## LuY4Co4Al3 in Cmcm, No. 63
r²SCAN results
net spin moment: 0.0 μB/atom

## Cs6Li5AlAs2Te2S2 in Pccm, No. 49
r2SCAN+rVV10 results
V/N: 30 A^3/atom

## Ba4Bi3 in I-43d, No. 220
r2SCAN+rVV10 results
net spin moment: 0.0 μB/atom

## TlBi4S7 in P-3m1, No. 164
r2SCAN+rVV10 results
V/N: 26 A^3/atom

## Pd16Se3 in C222, No. 21
r²SCAN results
B_0: 94 GPa

## Li8NiMn3O12 in P2, No. 3, neutral O monovacancy (V_O)
r2SCAN+rVV10 results
ΔM_tot per vacancy: 0.00 μ_B

## Ba5Nb2O9(O2) in C2/c, No. 15
r²SCAN results
separation between the self-trapped electron level and the bottom of the conduction band: 1.80 eV
E_ST (electron): 0.74 eV

## rubidium metatitanate in C2/m, No. 12
r²SCAN results
net spin moment: 0.0 μB/atom

## Ca9ReO9 in P4/nmm, No. 129
PBEsol results
net spin moment: 0.0 μB/atom

## A15 Ta3Ge
a learned potential, on slabs that it relaxed and DFT didn't results
area-weighted surface energy of the Wulff shape (MLIP-relaxed slabs, no DFT relaxation): 2.39 J/m^2
Wulff area fraction of the main facet family from slabs relaxed with a machine-learning potential but not with DFT: 77 %
flatness of the equilibrium crystal shape from slabs relaxed with a machine-learning potential rather than DFT: 1
Wulff shape elongation (MLIP-relaxed slabs, no DFT relaxation): 1
ECS sphericity from MLFF-relaxed slabs without DFT relaxation: 0.97

## Ru3Nb5O16 in Cmm2, (010) surface
r²SCAN results
surface energy: 1.0 J/m^2

## Au3Ti7N5 in P3m1, No. 156
r²SCAN results
ρ: 9.11 g/cm^3
cohesive energy: 5.89 eV/atom
total DOS at the Fermi energy: 0.545 per eV per atom

## UVO3(AsO4)(SeO4) in P-1, atoms: as cut
G0W0 from r2SCAN results
calculated QP gap at the G0W0 level: 3.66 eV

## Ba4Zn2O in P4/mmm
r²SCAN results
net spin moment: 0.0 μB/atom

## SnF2·H2O in Cm
HSE06 results
calculated band-gap energy: 4.0 eV

## Lu2Nb3N in P4/nmm, No. 129, He interstitial (He_i)
r²SCAN results
single-atom helium binding energy in the host: -1.68 eV
lattice volume expansion due to a single helium interstitial: 7.0 Å3
change in total cell magnetisation on addition of one helium atom: 0.00 μ_B

## Cu3(BO3)2 in I-4
r2SCAN+U+rVV10 results
heat of formation: -1.6 eV/atom

## V3WRe5Al in I4/mmm, No. 139
r²SCAN results
shear modulus: 148 GPa
tensile modulus: 381 GPa

## Ni4Cu4GaAl7 in P-43m, No. 215
r²SCAN results
B_0: 159 GPa

## Co4AlSi3 in R3, No. 146, (2-1-13) slab
r²SCAN results
surface energy: 2.4 J/m^2

## RbPt2Ge2 in Fmmm
r²SCAN results
heat of formation: -0.5 eV/atom

## PbCdBr4 in I41/a
r2SCAN+rVV10 results
shear modulus: 6 GPa
tensile modulus: 18 GPa

## BeAs2O6 in C2, No. 5, (20-1) slab
r²SCAN results
ionization potential (IP): 9.2 eV

## lutetium(III) selenide in R-3m, No. 166
HSE06 results
calculated direct band gap: 3.24 eV
calculated band gap with SOC: 2.43 eV

## C15 LuCo2
r²SCAN results
ρ: 11.09 g/cm^3
energy relative to competing phases: -22 meV atom⁻¹
cohesive energy: 4.79 eV/atom
total DOS at the Fermi energy: 1.10 per eV per atom

## LuHf2B6 in R-3m, No. 166, (01-12) slab
r²SCAN results
surface energy: 3.1 J/m^2

## LaCu4P3 in P4/nmm, (102) surface
r²SCAN results
surface energy: 0.8 J/m^2

## AgCdIn2V3O12 in C2/c, No. 15
r²SCAN results
B_0: 80 GPa

## In6W4Se17 in P3, No. 143
vdW-DF3-opt2 results
ρ: 6.81 g/cm^3
energy relative to competing phases: 35 meV atom⁻¹

## SrLa12Sn2TcO24 in R3, No. 146
r²SCAN results
ρ: 5.91 g/cm^3
energy relative to competing phases: 65 meV atom⁻¹
cohesive energy: 6.49 eV/atom

## MnIn18Ga17As35Se in Pm, No. 6
r2SCAN+rVV10 results
B_0: 65 GPa

## GaSb3O6(PO4)2 in R-3m, No. 166
r2SCAN+rVV10 results
shear modulus: 65 GPa
tensile modulus: 170 GPa